Crystal & System & Method & Remark & Molecular adsorption energy (negative if bound) [eV] \\
\hline
clean Mo(110) surface & MoO2Cl2 adsorbed on a full inhibitor layer of pivalic acid (bound by tBuCOOH → C5H9O* + O* + ½ H2; 2.6 per nm²), 1.54 nm² cell & rev-vdW-DF2//r²SCAN+rVV10 & not checked against measurements; it binds more strongly between the inhibitors & -0.35 \\
a-SiO₂ slab with 4.1 surface OH per nm² & H2 adsorbed on a full inhibitor layer of (dimethylamino)trimethylsilane (bound by SiMe3(NMe2) + H* → SiC3H9* + C2H7N; 2.8 per nm²), 1.45 nm² cell & rev-vdW-DF2//r²SCAN+rVV10 & r2SCAN+rVV10 missed its lab check on layers' densities and losses; one patch of a glass that a learned potential made; the slab has a lower form & -0.03 \\